Simulation summary

According to DFT-r2SCAN, NH$_{4}$At (space group No. 44) (-1% (001) biaxial strain) has a lattice constant a of 5.336 Å, a lattice constant b of 7.352 Å, a density of 3.699 g/cm³, a mean distance to the nearest neighbour of 1.298 Å, a shortest distance from At to its first shell of neighbours of 2.652 Å and a longest distance from At to its first shell of neighbours of 2.872 Å.
At the DFT-HSE06 level, Cu3In2FeS6 (space group C2) (remark: not the ground state) shows a net magnetic moment of 0.42 μB per atom.
According to DFT-r2SCAN, BeZn3Te4 (space group P-4m2) (+1.2% biaxial strain in the (100) plane) has a volume of 27.5 Å³ per atom.
At the MACE-MPA-0 (machine-learned potential) level, Sr4ZnO5 (space group I4) (remark: without LO-TO splitting) shows a highest zone-center phonon frequency of 385 cm⁻¹.
According to QSGW, GaAlN$_{2}$ (space group No. 115) (biaxially strained by +1.6% in the (001) plane, cell otherwise fixed) (remark: doubtful: the differences between the cells may be largely numerical noise or rounding) has a calculated smallest direct gap of 4.681 eV.
At the DFT-r2SCAN level, CsRbLi2Hg2S4 (space group Cmm2) (remark: without LO-TO splitting) shows a highest zone-center phonon frequency of 387 cm⁻¹.
According to HSE12, Sr$_{2}$CrNbO$_{6}$ (space group No. 12) (remark: not the ground state) has a largest spin moment on one atom of 2.573 μB.
According to GAM, CaAg$_{2}$In (space group No. 123) has a density of states within about 0.2 eV of the Fermi level of 0.529 states/eV per atom, a shear modulus (Hill average) of 18.82 GPa, a Young's modulus (Hill average) of 48.32 GPa, an elastic constant C11 of 55.78 GPa, an elastic constant C12 of 25.31 GPa and an elastic constant C13 of 32.68 GPa.